Simulation summary

According to PBEsol+SOC, VFeCoGe (F-43m, cubic) has an electronic density of states near the Fermi level (within about 0.2 eV) of 0.534 states/eV per atom, a highest spin moment of any atom of 1.032 μB and a maximum absolute m_orb over all atomic sites of 0.027 μB.

According to PBEsol, InGaAsSb (P21/m, monoclinic) (in the InGaPSb lattice) (remark: without LO-TO splitting) has a top zone-centre optical mode of 217 1/cm.